{"compound": "clean, unfunctionalized surface of amorphous HfO2", "system": "MoCl5 adsorbed on a full inhibitor layer of (dimethylamino)trimethylsilane (bound by SiMe3(NMe2) → SiC3H9* + C2H6N*; 0.8 per nm²), 1.19 nm² surface unit cell, gas-phase pressure of 10 Pa", "method": "transition-state theory on HSE06-D3(BJ)//r²SCAN+rVV10", "remark": "not checked against measurements; one patch of a glass that a learned potential made; with estimated vibrations", "log10 of the equilibrium fractional coverage by the intact molecule at 400 °C, ignoring reactions": 0.0}
{"compound": "TiSi2", "space_group": "Fddd", "system": "randomly placed B atoms on Si sites, 2.9 per 100 lattice sites, or 4% of the Si sites, atoms at rest, averaged over directions", "method": "r²SCAN + Kubo-Greenwood on PBEsol geometries", "remark": "not checked against measurements; over 15% unsure, as the sampled cells differ; the extrapolation to zero broadening is over 20% unsure", "electrical resistivity in the T → 0 limit [μΩ-cm]": 8.4, "ratio of residual resistivity ρ_0 to defect content [μΩ cm per % of sites]": 2.9}
{"compound": "Ru2Al3", "space_group": "#139", "system": "antisite Ru on the Al sublattice, aluminum site at Wyckoff position 4e", "method": "PBEsol + dilute-defect thermodynamics", "remark": "not checked against measurements; it's magnetic in only some functionals", "E_f,eff (low T, stoichiometric composition) [eV]": 1.83}
{"compound": "gaseous TeEt2⁻", "system": "doublet, in loosely held pieces, anion of: diethyltellurium", "method": "ωB97X-D3(BJ)", "remark": "the ion is at best metastable", "vibrational zero-point energy [eV]": 3.413}
{"compound": "gas-phase reaction SiBr4 + NH3 → SiBr3(NH2) + HBr", "method": "ωB97M-V//PBE0-D3(BJ) in PySCF", "remark": "not checked against measurements; the barrier from the reactants' complex may be much higher", "H_TS − ΣH(separated reactants) at 298 K, one step [kJ/mol]": 54.2}
{"compound": "the gas-phase dissociative electron attachment e⁻ + HfCl3(NH3) → HfCl3⁻ + NH3", "method": "ωB97M-V//ωB97X-D3(BJ)", "remark": "not checked against measurements", "thermochemical reaction threshold ΔE(0 K) [eV]": -0.31}
{"compound": "H interstitial in amorphous In-Ga-Zn-O (In:Ga:Zn = 1:2:1)", "system": "mean of the values at the individual sites", "method": "r²SCAN", "remark": "a learned potential made the glass; not checked against measurements; the RPA puts such levels lower in energy", "position of the (+1/-1) defect level below the bottom of the conduction band (hydride centres only in the -1 state) [eV]": -0.83}
{"compound": "the gas-phase ion-pair formation e⁻ + SiCl(OMe) → Si(OMe)⁺ + Cl⁻ + e⁻", "method": "r²SCAN-D4//ωB97X-D3(BJ)", "remark": "not checked against measurements", "thermochemical reaction threshold ΔE(0 K) [eV]": 7.43}
{"compound": "B6C", "space_group": "#63", "method": "rev-vdW-DF2", "remark": "not checked against measurements", "formation enthalpy at 298 K including harmonic vibrational contributions [eV per atom]": -0.040}
{"compound": "α-cristobalite SiO2(101) with a single-silanol density of 4.9 nm⁻²", "system": "band of the symmetric Hf-C stretch of CH bonded to two C and Hf (mixed with the skeletal bend at N bonded to two C and Hf; skeletal bend at HfH bonded to five C, N and O; 2 modes per cell) at the reacting site after the step O-Hf(C5H5)(NMe2)2* → O-HfH(C5H5)(NMe2)* + MeN=CH2 (earlier: HfCp(NMe2)3 binds at O-H and loses NMe2 as HNMe2), slab model with a cell area of 1.6 nm²", "method": "r²SCAN+rVV10", "remark": "such values missed their lab check in r2SCAN+rVV10; the product may have lower forms; less sure, as it couples to atoms that were held", "lower end of the band's harmonic frequency range [1/cm]": 302, "highest harmonic frequency in the band [1/cm]": 312}
{"compound": "Mo(NH2)(HI)* → Mo(NH2)* + HI* on the Mo/N-terminated β-Mo2N(001) surface", "method": "rev-vdW-DF2", "remark": "this method puts whole depositions too far uphill", "Δ_rE for separately adsorbed species [eV]": 0.16}
{"compound": "gaseous 1,4-C6H4F2", "system": "name: 1,4-difluorobenzene", "method": "ωB97M-V//ωB97X-D3(BJ)", "cation relaxation energy (E_relaxed − E_neutral geometry) [eV]": -0.30}
{"compound": "a free-standing (0001) film of 8 cation layers cut from α (corundum, R-3c) Al2O3", "system": "indexed on a 4.8 × 4.8 × 13.0 Å cell, with 1 HCl taken up on each face per 20 Å² cell", "method": "r²SCAN+rVV10", "remark": "not checked against measurements; sensitive to the arrangement of H; the k-mesh can miss a band edge", "VBM depth below the mean vacuum level of the two faces [eV]": 8.77, "average electron affinity (EA) of the top and bottom surfaces [eV]": 2.70, "calculated band gap (counting any surface states) [eV]": 6.08}
{"compound": "neutral Mn atom interacting with a neutral Te atom in vacuum", "system": "ΔE = E_pair − ΣE_atom, lowest electronic state identified", "method": "scalar-relativistic Hartree-Fock", "remark": "not checked against measurements", "E_int at R = 1.3 Å [eV]": 52.53, "E_int at R = 1.4 Å [eV]": 35.55, "E_int at R = 1.5 Å [eV]": 24.17, "E_int at R = 1.6 Å [eV]": 16.29, "E_int at R = 1.8 Å [eV]": 6.919, "E_int at R = 2 Å [eV]": 2.396}
{"compound": "Si_2O≡Si dangling bond near the Si(001)/HfSiO4 interface", "system": "at a depth of 0.6 Å in Si, measured from interface 2 between its lower (001) face and HfSiO4", "method": "TASK", "remark": "one site in one model; shallow levels aren't counted", "stable charge state q for E_F = E_V (Si) [e]": 1, "stable charge state with the Fermi level at the conduction band minimum of Si [e]": 0.00}
{"compound": "low-density a-InGaZnO4 (ρ = 5.53 g/cm³)", "system": "Zn atom (bonded to 4 O; 3.67 Å from the defect) at an O vacancy (charge +2; the missing O was bonded to 3 In; nearest metals In at 2.3 Å, In at 2.4 Å, In at 3.0 Å, Ga at 3.5 Å and In at 3.6 Å)", "method": "r²SCAN", "remark": "such values missed their lab check; a learned potential made the glass; includes a lasting rearrangement of the glass", "C_Q(⁶⁷Zn) [MHz]": -29.9, "η (EFG)": 0.87}
{"compound": "neutral Mo atom interacting with a neutral Tl atom in vacuum", "system": "lowest electronic state obtained, classical binary collision, repulsive part of the potential only, energy in the centre-of-mass frame", "method": "scalar-relativistic r²SCAN", "remark": "not checked against measurements", "MTCS at 100 eV [Å²]": 5.67, "MTCS at 300 eV [Å²]": 3.60, "MTCS at 1000 eV [Å²]": 2.07, "MTCS at 3000 eV [Å²]": 1.16}
{"compound": "bare (100)-oriented copper surface", "system": "ordered monolayer of the phosphonic acid C11H25O3P (R-PO(OH)2 → RPO3H* + ½ H2, R = undecyl)", "method": "rev-vdW-DF2", "remark": "not checked against measurements; a small difference, which magnifies errors", "reaction energy per additional molecule as coverage goes from 3.94 to 4.51 nm⁻² (negative if favourable) [eV]": -3.6}
{"compound": "Ni substituting for Si at the (111) twin boundary in MnP-type NiSi", "system": "0.88 solute atoms per nm²", "method": "r²SCAN", "remark": "not checked against measurements", "energy of segregation from the same kind of site in bulk NiSi to the most stable site (negative if bound) [eV]": -0.94}
{"compound": "non-crystalline GeS2", "system": "one H2 molecule", "method": "transition-state theory on PBE0-D3(BJ) on r²SCAN+rVV10 geometries", "remark": "not checked against measurements; a learned potential made the glass; uncertain by an order of magnitude or more; a real film may be far more permeable; in some cells the top is approximate, as no saddle converged, or one of the path's saddles is unconfirmed, so the barrier may be too low", "log10 of the permeation coefficient in mol/(m·s·Pa) (low-pressure limit, 25 °C, median of 5 cells)": -16.3, "log10 of the permeation coefficient in mol/(m·s·Pa) (low-pressure limit, 200 °C, median of 5 cells)": -14.9, "log10 of the permeation coefficient in mol/(m·s·Pa) (low-pressure limit, 400 °C, median of 5 cells)": -14.1}
{"compound": "an adatom of Mo on free-standing monolayer h-BN", "method": "rev-vdW-DF2", "remark": "not checked against measurements", "binding energy of the free neutral atom to the sheet (positive if bound) [eV]": 0.26}
{"compound": "germanium (Ge)", "space_group": "#194", "system": "V on Ge's site at the I3 (T2) stacking fault on (0001), charge state +1", "method": "r²SCAN", "remark": "not checked against measurements; the charge may not stay on the guest", "E_seg at the site nearest the fault plane, negative for binding [eV]": 0.064, "E_seg at the most stable site near the fault, negative for binding [eV]": 0.032}
{"compound": "wurtzite Ga0.75Sc0.25N with Gd on 12.5% of the cation sites", "system": "stress-free, one quasi-random Ga30Sc12Gd6N48 cell", "method": "GGA-PBEsol", "remark": "the same calculation in r2SCAN+rVV10 missed its lab check", "electronic dielectric constant in the basal plane": 6.49, "optical dielectric constant along the c-axis": 6.73}
{"compound": "the aqueous cleavage of the Si-N bond of SiF3-N(SiH3)2 (a cluster model of silicon nitride) by H3PO4", "system": "3 further explicit waters, etchant at 1 mol/L, associative path", "method": "LC-ωPBE-D3(BJ)/SMD//B3LYP-D4", "remark": "this method missed its lab check; ωB97M-V's Si-N barriers are far below those from measured etch rates", "ΔG‡ at 25 °C (maximum rise in G from the reactants or any prior minimum) [kJ/mol]": 36.0, "base-10 logarithm of the per-bond Eyring rate in s⁻¹ at 25 °C and an etchant concentration of 1 mol L⁻¹": 6.5}
{"compound": "aqueous conversion of [Zn(C5H8NO2)(H2O)4]⁺ (octahedral, singlet, ligand bound by 1 amine N and 1 carboxyl O) to [Zn(C5H8NO2)(H2O)3]⁺ (trigonal bipyramidal, singlet, ligand bound by 1 amine N and 1 carboxyl O)", "system": "balanced by liquid water; ligand, in any protonation state: L-prolinate", "method": "ωB97M-V/SMD//B3LYP-D4 with no outer waters", "remark": "not checked against measurements", "standard Gibbs free energy change at 25 °C [kJ/mol]": 3.2}
{"compound": "SrZn11", "space_group": "#141", "system": "geometry optimized at the r²SCAN level", "method": "r²SCAN with spin–orbit coupling + Boltzmann transport with a constant mean free path", "remark": "the same calculation in r2SCAN missed its lab check; the mean Hall coefficient's sign depends on the scattering that is assumed", "295 K ordinary Hall coeff. (low field, B along a, − for electrons, + for holes) [×10⁻¹⁰ m³/C]": 3.56, "normal Hall coefficient at 295 K in a weak magnetic field parallel to c (negative for n-type conduction) [×10⁻¹⁰ m³/C]": -0.076, "direction-averaged ordinary low-field Hall coefficient R_H at 295 K (negative for electrons) [×10⁻¹⁰ m³/C]": 2.35}
{"compound": "graphite(0001)", "system": "one impact of a neutral 5 eV Ar atom, incident at 60° from the normal, on a line that passes 1.62 Å from C at the top and 0.99 Å from C at the top, slab at 0 K, depths below the host's highest atom, negative above it", "method": "r²SCAN molecular dynamics", "remark": "one trajectory, not a mean", "projectile depth position (t = 88.4 fs) [Å]": -2.38, "projectile depth position (t = 104 fs) [Å]": -2.58, "projectile depth position (t = 119.6 fs) [Å]": -2.81, "projectile depth position (t = 150.7 fs) [Å]": -3.33, "projectile depth position (t = 166.3 fs) [Å]": -3.60}
{"compound": "gaseous Nb(O)Me2", "system": "name: dimethyloxoniobium", "method": "ωB97M-V//ωB97X-D3(BJ)", "remark": "not checked against measurements", "ionization energy without geometry relaxation [eV]": 7.61, "adiabatic ionization energy (AIE) [eV]": 7.37, "E(neutral) − E(anion) with both at the neutral equilibrium geometry [eV]": 0.79}
{"compound": "wurtzite ZnO", "space_group": "P63mc", "system": "S on O's site next to interstitial Zn, charge +2, atom: S with 5 Zn at 2.28 to 2.40 Å, part of the defect", "method": "PBEsol ΔSCF on r²SCAN geometries", "remark": "such values missed their lab check, which had only other elements", "S 2p core-level binding energy shift relative to substitutional S on the O site in charge state 0 [eV]": 1.20}
{"compound": "A-lanthanum sesquioxide", "system": "substitutional F impurity at the O site, energetically preferred configuration in each charge state", "method": "HSE", "remark": "not checked against measurements", "lowest principal value of the force dipole tensor at defect charge q = +1, Fermi level at the top of the valence band (positive when it dilates the crystal) [eV]": 1.7, "middle eigenvalue of the elastic dipole tensor, charge state +1, E_F at the valence band maximum (positive for lattice expansion) [eV]": 2.7, "largest principal value of the elastic dipole tensor in charge state +1 with the Fermi level at the VBM (positive for lattice expansion) [eV]": 2.7}
{"compound": "uncovered Mo(110) vs. NH2/NH-terminated amorphous Si3N4 (4.3 and 4.3 per nm² respectively)", "system": "initial uptake of tricarbonyl(cycloheptatriene)molybdenum after the inhibitor butanal (100 Pa; a layer with a one-molecule gap in each cell wherever it stays), precursor partial pressure 10 Pa", "method": "transition-state theory on r²SCAN+rVV10 (no better than guessing on published processes)", "remark": "this method missed its lab check on sticking probabilities; first steps on ideal surfaces, not a film's selectivity; one patch of a glass that a learned potential made; the slab has a lower form; this approach missed its lab check on selectivity; uptake on Mo(110) is rough", "log10 of the ratio of the uptake rate on Mo(110) to that on Si3N4 at 150 °C": -17.5, "log10 of the ratio of the uptake rate on Mo(110) to that on Si3N4 at 250 °C": -14.7, "log10 of the ratio of the uptake rate on Mo(110) to that on Si3N4 at 350 °C": -12.7}
{"compound": "gaseous GaH2I", "system": "name: dihydridoiodogallium", "method": "r²SCAN-D4//ωB97X-D3(BJ)", "remark": "not checked against measurements", "adiabatic ionization energy (AIE) [eV]": 9.27, "EA (adiabatic) [eV]": 1.07}